According to HSE06 without dispersion (on r²SCAN+rVV10's structures), Mg2Ga2Se3S2 in P-3m1, no. 164 (scheme: MBD-FI, parts: layers) has a HSE06 interlayer binding energy without van der Waals correction of -1.6 meV Å⁻².